Calculated properties

Formula	Space group	Case	Theory	Result
(110) CoAgAl2 surface	#225	4.2 Å thin film	r2SCAN meta-GGA	work function 4.34 eV
InGa3TeSe3	P3m1	-	r2SCAN+D3(BJ)	computed maximum gap around the Fermi energy 0.854 eV; computed occupied-unoccupied gap 0.854 eV